Relaxed structures from a DFT study of atomic H adsorbed on Si-terminated NbSi2(10-12) precovered with 5.9 N per nm²

They can include metastable forms and reference structures, such as a clean host or a free molecule. Learned potentials proposed many of the starting structures, and made any amorphous part.

A slab (HN9Nb27Si60), relaxed in rev-vdW-DF2 with the first 45 atoms held:
97
Lattice="14.3393 0 0 -4.658 10.7008 0 0 0 22.5" pbc="T T F"
Si 10.837 1.617 6
Si 6.56 2.243 6.037
Si -0.275 5.184 6
Si 9.787 5.81 6.037
Si 2.952 8.751 6
Si -1.325 9.377 6.037
Si 13.782 0.504 6.487
Si 2.67 4.071 6.487
Si 5.897 7.638 6.487
Nb 8.364 0.541 6.881
Si 4.105 1.081 6.863
Nb 11.592 4.108 6.881
Si 7.332 4.648 6.863
Nb 0.479 7.674 6.881
Si 10.559 8.215 6.863
Nb 0.284 2.986 7.313
Nb 3.511 6.553 7.313
Nb 6.738 10.12 7.313
Nb 1.702 0.082 7.744
Nb 4.929 3.648 7.744
Nb 8.156 7.215 7.744
Si 9.119 3.031 7.763
Si -1.993 6.598 7.763
Si 1.234 10.165 7.763
Si 12.238 1.901 8.138
Si 1.126 5.468 8.138
Si 4.353 9.035 8.138
Si 6.803 2.023 8.588
Si 2.526 2.649 8.626
Si 10.03 5.59 8.588
Si 5.753 6.216 8.626
Si -1.082 9.157 8.588
Si 8.981 9.783 8.626
Si 9.748 0.911 9.076
Si -1.364 4.478 9.076
Si 1.863 8.045 9.076
Nb 4.331 0.947 9.47
Si 0.071 1.487 9.451
Nb 7.558 4.514 9.47
Si 3.298 5.054 9.451
Nb 10.785 8.081 9.47
Si 6.525 8.621 9.451
Nb 10.589 3.393 9.901
Nb -0.523 6.96 9.901
Nb 2.704 10.526 9.901
Nb 11.973 0.466 10.286
Si 5.103 3.476 10.325
Si 8.332 7.002 10.308
Nb 4.094 7.627 10.289
Si -2.757 10.6 10.335
Nb 0.904 4.054 10.358
Si 8.231 2.274 10.721
Si 11.442 5.821 10.711
Si 0.359 9.389 10.68
Si 12.81 2.996 11.219
Si 5.955 6 11.182
Si 1.69 6.615 11.173
Si 9.228 9.615 11.15
Si 4.911 10.13 11.201
Si 2.78 2.441 11.256
Si 5.838 1.385 11.533
Si 8.993 4.872 11.672
Si -2.169 8.382 11.653
Nb 0.342 1.335 12.047
Nb 3.523 4.974 12.035
Nb 6.787 8.435 12
Si 10.352 1.946 12.141
Si 2.462 9.145 12.14
Si -0.765 5.482 12.168
Nb 6.625 3.787 12.497
Nb 9.685 7.409 12.485
Nb 3.324 0.169 12.709
Si 11.771 0.161 12.886
Nb 7.922 0.89 12.928
Nb 11.229 4.349 12.89
Si 3.979 7.409 12.857
Nb 0.018 8.073 12.87
Si 1.073 4.036 13.038
Si 4.322 2.848 13.225
N 1.578 0.088 13.426
N 7.978 7.376 13.446
Si -2.345 6.747 13.619
Si 6.561 6.407 13.743
Si 9.808 9.905 13.694
N 13.235 0.61 13.758
N 0.43 2.691 13.805
Si 1.951 6.542 13.752
N 5.402 7.937 13.766
Si 5.153 9.782 13.785
Si 13.08 2.481 13.933
Si 9.09 3.527 13.923
N 2.279 4.858 13.918
N -0.026 9.724 13.941
N 7.591 2.706 13.991
Si 5.616 0.415 14.194
N 4.251 1.518 14.256
H -1.386 7.476 14.59

A slab (HN9Nb27Si60), relaxed in rev-vdW-DF2 with the first 45 atoms held:
97
Lattice="14.3393 0 0 -4.658 10.7008 0 0 0 22.5" pbc="T T F"
Si 10.837 1.617 6
Si 6.56 2.243 6.037
Si -0.275 5.184 6
Si 9.787 5.81 6.037
Si 2.952 8.751 6
Si -1.325 9.377 6.037
Si 13.782 0.504 6.487
Si 2.67 4.071 6.487
Si 5.897 7.638 6.487
Nb 8.364 0.541 6.881
Si 4.105 1.081 6.863
Nb 11.592 4.108 6.881
Si 7.332 4.648 6.863
Nb 0.479 7.674 6.881
Si 10.559 8.215 6.863
Nb 0.284 2.986 7.313
Nb 3.511 6.553 7.313
Nb 6.738 10.12 7.313
Nb 1.702 0.082 7.744
Nb 4.929 3.648 7.744
Nb 8.156 7.215 7.744
Si 9.119 3.031 7.763
Si -1.993 6.598 7.763
Si 1.234 10.165 7.763
Si 12.238 1.901 8.138
Si 1.126 5.468 8.138
Si 4.353 9.035 8.138
Si 6.803 2.023 8.588
Si 2.526 2.649 8.626
Si 10.03 5.59 8.588
Si 5.753 6.216 8.626
Si -1.082 9.157 8.588
Si 8.981 9.783 8.626
Si 9.748 0.911 9.076
Si -1.364 4.478 9.076
Si 1.863 8.045 9.076
Nb 4.331 0.947 9.47
Si 0.071 1.487 9.451
Nb 7.558 4.514 9.47
Si 3.298 5.054 9.451
Nb 10.785 8.081 9.47
Si 6.525 8.621 9.451
Nb 10.589 3.393 9.901
Nb -0.523 6.96 9.901
Nb 2.704 10.526 9.901
Nb 11.98 0.471 10.285
Si 5.091 3.471 10.336
Nb 0.892 4.039 10.308
Si 8.34 7.006 10.317
Nb 4.087 7.631 10.333
Si -2.744 10.613 10.326
Si 8.228 2.284 10.715
Si 11.441 5.821 10.713
Si 0.351 9.382 10.672
Si 2.801 2.455 11.211
Si 12.821 3.003 11.217
Si 5.974 6.015 11.226
Si 1.668 6.618 11.188
Si 9.252 9.634 11.153
Si 4.917 10.144 11.222
Si 5.841 1.4 11.533
Si -2.16 8.447 11.594
Si 9.005 4.899 11.688
Nb 0.377 1.371 12.032
Nb 6.838 8.483 11.999
Si 10.372 1.96 12.138
Nb 3.482 4.979 12.058
Si -0.757 5.438 12.059
Si 2.449 9.142 12.18
Nb 6.636 3.773 12.502
Nb 9.751 7.409 12.474
Nb 3.361 0.204 12.687
Si 11.841 0.221 12.889
Nb 7.937 0.902 12.929
Si 4.078 7.509 12.931
Nb -0.019 8.085 12.907
Si 1.169 4.133 12.975
Nb 11.274 4.383 12.957
Si 4.222 2.924 13.307
N 1.622 0.153 13.412
N 8.057 7.451 13.455
Si -2.222 6.768 13.675
Si 9.869 9.952 13.697
N 13.305 0.68 13.762
N 0.538 2.777 13.773
Si 1.66 6.287 13.83
Si 6.652 6.513 13.847
N 5.511 8.052 13.779
Si 5.236 9.878 13.804
Si 13.181 2.551 13.894
Si 9.133 3.471 13.906
N 3.387 6.281 13.871
N 0.002 9.737 13.937
N 7.594 2.735 13.994
Si 5.633 0.443 14.196
N 4.272 1.537 14.264
H 11.984 5.312 14.51

A slab (HN9Nb27Si60), relaxed in rev-vdW-DF2 with the first 45 atoms held:
97
Lattice="14.3393 0 0 -4.658 10.7008 0 0 0 22.5" pbc="T T F"
Si 10.837 1.617 6
Si 6.56 2.243 6.037
Si -0.275 5.184 6
Si 9.787 5.81 6.037
Si 2.952 8.751 6
Si -1.325 9.377 6.037
Si 13.782 0.504 6.487
Si 2.67 4.071 6.487
Si 5.897 7.638 6.487
Nb 8.364 0.541 6.881
Si 4.105 1.081 6.863
Nb 11.592 4.108 6.881
Si 7.332 4.648 6.863
Nb 0.479 7.674 6.881
Si 10.559 8.215 6.863
Nb 0.284 2.986 7.313
Nb 3.511 6.553 7.313
Nb 6.738 10.12 7.313
Nb 1.702 0.082 7.744
Nb 4.929 3.648 7.744
Nb 8.156 7.215 7.744
Si 9.119 3.031 7.763
Si -1.993 6.598 7.763
Si 1.234 10.165 7.763
Si 12.238 1.901 8.138
Si 1.126 5.468 8.138
Si 4.353 9.035 8.138
Si 6.803 2.023 8.588
Si 2.526 2.649 8.626
Si 10.03 5.59 8.588
Si 5.753 6.216 8.626
Si -1.082 9.157 8.588
Si 8.981 9.783 8.626
Si 9.748 0.911 9.076
Si -1.364 4.478 9.076
Si 1.863 8.045 9.076
Nb 4.331 0.947 9.47
Si 0.071 1.487 9.451
Nb 7.558 4.514 9.47
Si 3.298 5.054 9.451
Nb 10.785 8.081 9.47
Si 6.525 8.621 9.451
Nb 10.589 3.393 9.901
Nb -0.523 6.96 9.901
Nb 2.704 10.526 9.901
Nb 11.976 0.466 10.284
Si 5.095 3.475 10.309
Si 8.339 7.012 10.303
Nb 4.103 7.625 10.299
Si -2.755 10.6 10.331
Nb 0.902 4.053 10.357
Si 8.232 2.273 10.715
Si 11.438 5.836 10.721
Si 0.352 9.379 10.673
Si 12.808 3.003 11.222
Si 5.965 6.011 11.188
Si 1.701 6.616 11.178
Si 9.223 9.605 11.157
Si 4.911 10.135 11.205
Si 2.779 2.444 11.261
Si 5.837 1.399 11.53
Si 9.007 4.873 11.665
Si -2.189 8.389 11.658
Nb 0.342 1.335 12.048
Nb 6.798 8.459 11.984
Si 10.36 1.952 12.134
Nb 3.546 4.975 12.052
Si -0.741 5.446 12.128
Si 2.495 9.154 12.14
Nb 6.617 3.766 12.443
Nb 9.673 7.4 12.486
Nb 3.318 0.168 12.698
Si 11.781 0.17 12.886
Nb 7.931 0.906 12.932
Nb 11.235 4.369 12.911
Si 3.967 7.416 12.874
Nb 0.004 8.076 12.872
Si 1.089 4.032 13.037
Si 4.337 2.837 13.223
N 1.579 0.083 13.426
N 7.945 7.262 13.405
Si -2.254 6.765 13.606
Si 9.806 9.898 13.683
N 13.242 0.612 13.763
N 0.44 2.691 13.804
Si 1.933 6.546 13.778
N 5.387 7.979 13.76
Si 5.154 9.812 13.776
Si 13.09 2.483 13.944
Si 9.067 3.526 13.878
N 2.286 4.864 13.916
Si 6.49 6.493 13.93
N -0.005 9.712 13.92
N 7.551 2.734 13.981
Si 5.621 0.418 14.194
N 4.247 1.506 14.255
H 6.446 6.079 15.377

A slab (HN9Nb27Si60), relaxed in rev-vdW-DF2 with the first 45 atoms held:
97
Lattice="14.3393 0 0 -4.658 10.7008 0 0 0 22.5" pbc="T T F"
Si 10.837 1.617 6
Si 6.56 2.243 6.037
Si -0.275 5.184 6
Si 9.787 5.81 6.037
Si 2.952 8.751 6
Si -1.325 9.377 6.037
Si 13.782 0.504 6.487
Si 2.67 4.071 6.487
Si 5.897 7.638 6.487
Nb 8.364 0.541 6.881
Si 4.105 1.081 6.863
Nb 11.592 4.108 6.881
Si 7.332 4.648 6.863
Nb 0.479 7.674 6.881
Si 10.559 8.215 6.863
Nb 0.284 2.986 7.313
Nb 3.511 6.553 7.313
Nb 6.738 10.12 7.313
Nb 1.702 0.082 7.744
Nb 4.929 3.648 7.744
Nb 8.156 7.215 7.744
Si 9.119 3.031 7.763
Si -1.993 6.598 7.763
Si 1.234 10.165 7.763
Si 12.238 1.901 8.138
Si 1.126 5.468 8.138
Si 4.353 9.035 8.138
Si 6.803 2.023 8.588
Si 2.526 2.649 8.626
Si 10.03 5.59 8.588
Si 5.753 6.216 8.626
Si -1.082 9.157 8.588
Si 8.981 9.783 8.626
Si 9.748 0.911 9.076
Si -1.364 4.478 9.076
Si 1.863 8.045 9.076
Nb 4.331 0.947 9.47
Si 0.071 1.487 9.451
Nb 7.558 4.514 9.47
Si 3.298 5.054 9.451
Nb 10.785 8.081 9.47
Si 6.525 8.621 9.451
Nb 10.589 3.393 9.901
Nb -0.523 6.96 9.901
Nb 2.704 10.526 9.901
Nb 11.975 0.465 10.285
Si 5.1 3.477 10.327
Si 8.329 7.007 10.313
Nb 4.096 7.63 10.289
Si -2.754 10.601 10.331
Nb 0.906 4.048 10.356
Si 8.23 2.277 10.723
Si 11.437 5.837 10.72
Si 0.35 9.381 10.671
Si 12.806 3.002 11.217
Si 5.959 6.007 11.185
Si 1.7 6.622 11.176
Si 9.229 9.614 11.155
Si 4.927 10.139 11.17
Si 2.785 2.442 11.26
Si 5.864 1.382 11.538
Si 8.998 4.877 11.681
Si -2.191 8.399 11.664
Nb 0.346 1.34 12.048
Nb 3.525 4.979 12.038
Nb 6.804 8.428 12.016
Si 10.358 1.952 12.138
Si -0.734 5.44 12.125
Si 2.487 9.138 12.125
Nb 6.631 3.789 12.49
Nb 9.7 7.402 12.483
Nb 3.32 0.176 12.7
Si 11.73 0.173 12.897
Nb 7.978 0.866 12.945
Nb 11.243 4.37 12.913
Si 3.975 7.421 12.865
Nb 0.009 8.086 12.88
Si 1.08 4.034 13.04
Si 4.337 2.852 13.229
N 1.581 0.096 13.428
N 7.986 7.372 13.458
Si -2.242 6.755 13.6
N 13.228 0.617 13.739
Si 6.575 6.392 13.747
Si 9.803 9.916 13.685
N 0.432 2.689 13.802
Si 1.946 6.544 13.766
N 5.411 7.904 13.752
Si 13.079 2.48 13.931
Si 9.083 3.518 13.882
N 2.286 4.859 13.915
N -0.001 9.715 13.925
N 7.6 2.663 13.983
Si 5.29 9.73 14.096
Si 5.643 0.415 14.183
N 4.269 1.51 14.247
H 5.847 9.804 15.503
